First-principles data

Calculations on MoCl5 adsorbed on a full inhibitor layer of phenol (bound by phenol → C6H5O* + ½ H2; 5.6 per nm²), less one molecule per cell, on clean (100)-oriented TiN surface (at a gas pressure of 10 Pa, in a 1.78 nm² simulation cell) with transition-state theory on r²SCAN+rVV10 (remark: not checked against measurements; each molecule is taken to wait as the bound ion; its electronic state is in doubt; the adsorbed precursor has a lower state, perhaps behind a barrier; the adsorbed precursor is ionized, so this holds only at about one per cell; with estimated vibrations) yield a log10(θ) at adsorption-desorption equilibrium for the intact molecule, 400 °C, reactions ignored of -0.5.

Calculations on (cyclopentadienyl)trimethoxohafnium adsorbed on a full inhibitor layer of acetic acid (bound by AcOH + OH* → C2H3O2* + H2O; 6.7 per nm²), less one molecule per cell, on amorphous HfO2 with 6.7 OH per nm² (1.19 nm² cell, gas at 10 Pa) with transition-state theory on HSE06-D3(BJ)//r²SCAN+rVV10 (remark: not checked against measurements; one patch of a glass that a learned potential made; with estimated vibrations) yield a log10(θ) at adsorption-desorption equilibrium for the intact molecule, 250 °C, reactions ignored of -7.3.

With transition-state theory on optB88-vdW//r²SCAN+rVV10, we obtain for Co(CO)3(NO) adsorbed on a full inhibitor layer of (dimethylamino)trimethylsilane (bound by SiMe3(NMe2) + H* → SiC3H9* + C2H7N; 2.8 per nm²), less one molecule per cell, on a-SiO2 with a surface OH coverage of 4.1 per nm² (at a gas pressure of 10 Pa, in a 1.45 nm² simulation cell) (remark: not checked against measurements; one patch of a glass that a learned potential made; the slab has a lower form; with estimated vibrations) a log10(θ) at adsorption-desorption equilibrium for the intact molecule, 250 °C, reactions ignored of -6.6.

Calculations on MoCl5 adsorbed on a full inhibitor layer of aniline (bound by aniline → C6H6N* + ½ H2; 3.7 per nm²) on bare Cu(110) (1.08 nm² cell, gas at 10 Pa) with transition-state theory on r²SCAN+rVV10 (remark: not checked against measurements; each molecule is taken to wait as the bound ion; it binds more strongly between the inhibitors; the adsorbed precursor is ionized, so this holds only at about one per cell; with estimated vibrations) yield a log10(θ) at adsorption-desorption equilibrium for the intact molecule, 400 °C, reactions ignored of -2.2.

Calculations on dicarbonyl(methylcyclopentadienyl)(nitrosyl)molybdenum adsorbed on a full inhibitor layer of aniline (bound by aniline → C6H6N* + ½ H2; 2.7 per nm²) on pristine W(110) (at a gas pressure of 10 Pa, in a 1.48 nm² simulation cell) with transition-state theory on optB88-vdW//r²SCAN+rVV10 (remark: not checked against measurements; with estimated vibrations) yield a log10(θ) at adsorption-desorption equilibrium for the intact molecule, 250 °C, reactions ignored of -5.4.

With transition-state theory on r²SCAN+rVV10, we obtain for MoCl5 adsorbed on a full inhibitor layer of (dimethylamino)trimethylsilane (bound by SiMe3(NMe2) → SiC3H9* + C2H6N*; 1.1 per nm²), less one molecule per cell, on (0001)-oriented Ru with a (2×2) superstructure of hcp-bound O (one O per four surface Ru atoms) (at a gas pressure of 10 Pa, in a 1.76 nm² simulation cell) (remark: not checked against measurements; with estimated vibrations) a log10(θ) at adsorption-desorption equilibrium for the intact molecule, 400 °C, reactions ignored of 0.0.

Calculations on MoO2Cl2 adsorbed on a full inhibitor layer of butanethiol (bound by BuSH → C4H9S* + ½ H2; 7.0 per nm²), less one molecule per cell, on pristine Rh(111) (at a gas pressure of 10 Pa, in a 0.99 nm² simulation cell) with transition-state theory on r²SCAN+rVV10 (remark: not checked against measurements; r2SCAN+rVV10's magnetism here may be an artefact; the reference layer relaxed to a lower form; with estimated vibrations) yield a log10(θ) at adsorption-desorption equilibrium for the intact molecule, 400 °C, reactions ignored of -8.2.

With transition-state theory on optB88-vdW//r²SCAN+rVV10, we obtain for tricarbonyl(trimethylenemethane)ruthenium adsorbed on a full inhibitor layer of butanal (bound by butanal → C4H7O* + ½ H2; 6.1 per nm²), less one molecule per cell, on pristine Co(0001) (at a gas pressure of 10 Pa, in a 1.47 nm² simulation cell) (remark: not checked against measurements; the reference layer relaxed to a lower form; with estimated vibrations) a log10(θ) at adsorption-desorption equilibrium for the intact molecule, 250 °C, reactions ignored of -9.7.

Calculations on H2O adsorbed on a full inhibitor layer of trimethoxy(propyl)silane (bound by Si(nPr)(OMe)3 → SiC6H15O3* + ½ H2; 1.8 per nm²) on pristine Pt(111) (at a gas pressure of 10 Pa, in a 1.67 nm² simulation cell) with transition-state theory on rev-vdW-DF2//r²SCAN+rVV10 (remark: r2SCAN+rVV10 missed its lab check on layers' densities and losses) yield a log10(θ) at adsorption-desorption equilibrium for the intact molecule, 250 °C, reactions ignored of -7.5.

With transition-state theory on optB88-vdW//r²SCAN+rVV10, we obtain for tricarbonyl(trimethylenemethane)ruthenium adsorbed on a full inhibitor layer of pyridine (bound by pyridine → pyridine*; 1.9 per nm²), less one molecule per cell, on Ru(0001) surface covered by disordered RuO2 with 3.8 OH/nm² (Ru native-oxide model) (at a gas pressure of 10 Pa, in a 1.57 nm² simulation cell) (remark: not checked against measurements; its electronic state is in doubt; one patch of a glass that a learned potential made; with estimated vibrations) a log10(θ) at adsorption-desorption equilibrium for the intact molecule, 250 °C, reactions ignored of -2.7.

Calculations on Mo(C6H6)2 adsorbed on wz-CoO(0001) with 5.7 bridging OH nm⁻², as a model of the native oxide on cobalt (at a gas pressure of 10 Pa, in a 1.40 nm² simulation cell) with transition-state theory on optB88-vdW//r²SCAN+rVV10 (remark: not checked against measurements; a structure isn't fully relaxed; this method nearly closes the oxide's gap) yield a log10(θ) at adsorption-desorption equilibrium for the intact molecule, 250 °C, reactions ignored of -5.0.

Calculations on H2 adsorbed on Si(100)-(2×1), with one H on each dimer atom, carrying the product of Si-H* + MoO2Cl2 → Si-MoO2Cl* + HCl (with one of its O inserted into a bond of the surface) (at a gas pressure of 10 Pa, in a 1.18 nm² simulation cell) with transition-state theory on rev-vdW-DF2//r²SCAN+rVV10 (remark: not checked against measurements; a structure isn't fully relaxed; the precursor's own reaction is doubtful) yield a log10(θ) at adsorption-desorption equilibrium for the intact molecule, 250 °C, reactions ignored of -9.6.